First-principles data

Calculations on Al on Si's site with added H near the interface of nitrided SiO2 on the polar faces of 4H-SiC (nitrided SiO2/4H-SiC interface 1 (Si face, (0001)), 0.5 Å into the 4H-SiC) with r2SCAN (remark: one site in one model; a metastable level in HSE06; its depth differs with its charge; the same calculation in HSE06 missed its lab check) yield an E_t − E_v (0/-1), 4H-SiC of 2.19 eV.